tetragonal BaAg4Sb2 (P4_2/mnm, no. 136) / r2SCAN+SOC / density of states N(E) averaged over approximately EF ± 0.4 eV: 0.212 states/eV per atom